Ba0.5Ca0.5Zr0.75Ge0.25O3/SrSnO3, coherently strained to (001)-oriented AgNbO3 was studied in a dielectric-dependent hybrid with spin–orbit coupling, where its hole barrier from the first layer into the second equals 0.460 eV, its calculated first layer's gap equals 5.74 eV and its calculated second layer's gap equals 4.66 eV.
Within a dielectric-dependent hybrid with spin–orbit coupling, SrHfxTi1−xO3 (x = 0.75)/BaxPb1−xZrO3 (x = 0.5), coherently strained to (001)-oriented Ba0.5Sr0.5Zr0.75Sn0.25O3 is found to have a hole barrier from the first layer into the second of -0.723 eV, a calculated first layer's gap of 4.72 eV and a calculated second layer's gap of 4.31 eV.
Within HSE06 with spin–orbit coupling, In0.5Ga0.5As/Zn0.5Cd0.5Se on InP(110) is found to have a hole barrier from the first layer into the second of 0.922 eV, a calculated first layer's gap of 0.644 eV and a calculated second layer's gap of 1.75 eV.
Within a dielectric-dependent hybrid with spin–orbit coupling, β-Al0.5In0.25Ga1.25O3/β-(AlxGa1−x)2O3 (x = 0.75), coherently strained to (−201)-oriented β-Al0.5Ga1.5O3 (remark: this method failed a lab check: barrier for holes) is found to have a hole barrier from the first layer into the second of 0.586 eV.
InSb/HgxCd1−xTe (x = 0.5), coherently strained to (110)-oriented InSb was studied in HSE06 with spin–orbit coupling, where its hole barrier from the first layer into the second equals 0.367 eV, its calculated first layer's gap equals 0.0771 eV and its calculated second layer's gap equals 0.426 eV.
BaHf0.5Ge0.5O3/Ca0.5Pb0.5Sn0.5Ti0.5O3 on Ba0.5Pb0.5Sn0.5Ti0.5O3(001) was studied in a dielectric-dependent hybrid with spin–orbit coupling, where its hole barrier from the first layer into the second equals -1.24 eV, its calculated first layer's gap equals 6.33 eV and its calculated second layer's gap equals 3.31 eV.
Within a dielectric-dependent hybrid with spin–orbit coupling, KxAg1−xNbO3 (x = 0.5)/NaTaxNb1−xO3 (x = 0.25), coherently strained to (001)-oriented SrTiO3 is found to have a hole barrier from the first layer into the second of 0.660 eV, a calculated first layer's gap of 2.59 eV and a calculated second layer's gap of 3.61 eV.
Within a dielectric-dependent hybrid with spin–orbit coupling, KxAg1−xNbO3 (x = 0.5)/Sr0.5Pb0.5Hf0.75Sn0.25O3, coherently strained to (001)-oriented PrScO3 is found to have a hole barrier from the first layer into the second of -0.409 eV, a calculated first layer's gap of 2.70 eV and a calculated second layer's gap of 4.25 eV.
Within HSE06 with spin–orbit coupling, Ge/In0.3125Al0.6875As0.25P0.75, coherently strained to (110)-oriented GaAs is found to have a hole barrier from the first layer into the second of 1.30 eV, a calculated first layer's gap of 0.711 eV and a calculated second layer's gap of 2.08 eV.
BaxSr1−xTiO3 (x = 0.5)/NaTaO3, coherently strained to (001)-oriented K0.5Ag0.5TaO3 was studied in a dielectric-dependent hybrid with spin–orbit coupling, where its hole barrier from the first layer into the second equals 0.488 eV, its calculated first layer's gap equals 3.28 eV and its calculated second layer's gap equals 4.17 eV.
CdS1−xTex (x = 0.25)/InxGa1−xAs (x = 0.6875), coherently strained to (110)-oriented Cd0.25Mg0.75Se was studied in HSE06 with spin–orbit coupling, where its hole barrier from the first layer into the second equals -0.716 eV, its calculated first layer's gap equals 1.42 eV and its calculated second layer's gap equals 0.399 eV.
Within a dielectric-dependent hybrid with spin–orbit coupling, β-(InxGa1−x)2O3 (x = 0.125)/β-Al0.75In0.5Ga0.75O3, coherently strained to (001)-oriented β-In0.25Ga1.75O3 (remark: this method failed a lab check: barrier for holes) is found to have a hole barrier from the first layer into the second of -0.0611 eV.
BaSnO3/LaSc0.25Y0.75O3 on BaSnO3(001) was studied in a dielectric-dependent hybrid with spin–orbit coupling, where its hole barrier from the first layer into the second equals -0.444 eV, its calculated first layer's gap equals 3.03 eV and its calculated second layer's gap equals 6.69 eV.
Within a dielectric-dependent hybrid with spin–orbit coupling, BaTiO3/Ba0.5Sr0.5Hf0.25Ti0.75O3 on SrTiO3(001) is found to have a hole barrier from the first layer into the second of 0.518 eV, a calculated first layer's gap of 3.20 eV and a calculated second layer's gap of 3.63 eV.
Within a dielectric-dependent hybrid with spin–orbit coupling, β-(AlxGa1−x)2O3 (x = 0.75)/β-(InxGa1−x)2O3 (x = 0.125), coherently strained to (010)-oriented β-Al0.25Ga1.75O3 (remark: this method failed a lab check: barrier for holes) is found to have a hole barrier from the first layer into the second of -0.104 eV.
β-Ga2O3/β-In0.25Ga1.75O3 on β-Ga2O3(001) was studied in a dielectric-dependent hybrid with spin–orbit coupling (remark: this method failed a lab check: barrier for holes), where its hole barrier from the first layer into the second equals -0.0103 eV.
Within a dielectric-dependent hybrid with spin–orbit coupling, PbHfO3/PbHf0.5Ti0.5O3 on KTaO3(001) is found to have a hole barrier from the first layer into the second of -0.147 eV, a calculated first layer's gap of 3.05 eV and a calculated second layer's gap of 3.25 eV.
Within HSE06 with spin–orbit coupling, ZnO/MgxZn1−xO (x = 0.375), coherently strained to (0001)-oriented GaN (remark: this method failed a lab check: barrier for holes) is found to have a hole barrier from the first layer into the second of 0.372 eV.
Within HSE06 with spin–orbit coupling, InxAl1−xN (x = 0.3125)/AlN, coherently strained to (0001)-oriented Al0.0625Ga0.9375N (remark: this method failed a lab check: barrier for holes) is found to have a hole barrier from the first layer into the second of 0.578 eV.
Within a dielectric-dependent hybrid with spin–orbit coupling, β-(AlxGa1−x)2O3 (x = 0.75)/β-(AlxGa1−x)2O3 (x = 0.25), coherently strained to (001)-oriented β-Al1.5Ga0.5O3 (remark: this method failed a lab check: barrier for holes) is found to have a hole barrier from the first layer into the second of -0.252 eV.
BaTiO3/PbTiO3 on BaTiO3(001) was studied in a dielectric-dependent hybrid with spin–orbit coupling, where its hole barrier from the first layer into the second equals -0.905 eV, its calculated first layer's gap equals 3.19 eV and its calculated second layer's gap equals 2.36 eV.
Within HSE06 with spin–orbit coupling, Cd0.125Zn0.875O/ZnO on Cd0.1875Zn0.8125O(0001) (remark: this method failed a lab check: barrier for holes) is found to have a hole barrier from the first layer into the second of 0.0726 eV.
Within a dielectric-dependent hybrid with spin–orbit coupling, β-Ga2O3/β-AlGaO3, coherently strained to (010)-oriented β-Al0.5Ga1.5O3 (remark: this method failed a lab check: barrier for holes) is found to have a hole barrier from the first layer into the second of -9.52e-05 eV.
Within a dielectric-dependent hybrid with spin–orbit coupling, β-(AlxGa1−x)2O3 (x = 0.125)/β-(AlxGa1−x)2O3 (x = 0.625), coherently strained to (001)-oriented β-Al0.25Ga1.75O3 (remark: this method failed a lab check: barrier for holes) is found to have a hole barrier from the first layer into the second of 0.174 eV.